{"formula": "SrY2Te4", "sg": "P2/m", "case": "neutral Y vacancy (site 2 of 2), 28-atom cell", "xc": "r²SCAN", "average displacement of first-nearest-neighbor atoms away from the defect site [Å]": 0.023, "maximum change in position of a host atom [Å]": 0.100}
{"formula": "Hf3C2", "sg": "R-3m", "case": "(11-20) surface, 4.9 Å film", "xc": "HSE06", "remark": "doubtful: it includes the strain energy of another functional's geometry", "surface energy per unit area [J/m²]": 3.06}
{"formula": "(0001) Bi2Se3 surface", "sg": "R-3c, rhombohedral", "case": "6.5 Å thick film", "xc": "HSEsol", "calculated direct gap E_g,dir [eV]": 1.460, "expt.": "bulk Bi2Se3 (rhombohedral, R-3m): band gap = 0.3 eV (single crystal)"}
{"formula": "GeSc2Te4", "sg": "C2/m, monoclinic", "case": "substitutional lead on the germanium site (PbGe), substituted fraction x = 1/5", "xc": "HSE06", "calculated largest energy gap near the Fermi level [eV]": 0.833, "calculated electronic gap between occupied and empty levels [eV]": 0.833}